Simulation summary

| Formula | Symmetry | Case | Method | Result |
|---|---|---|---|---|
| zincblende MgSe | F-43m, cubic | Co_Mg | HSE06 | transition level above valence band (0/-1) 3.42 eV; transition level below conduction band (0/-1) 0.24 eV |
| ScAsS₃ | Pnma, orthorhombic | Se_As, in the growth regime where the defect forms most readily | r2SCAN+rVV10 with HSE06 band edges | formation energy with Fermi level in mid gap 0.95 eV |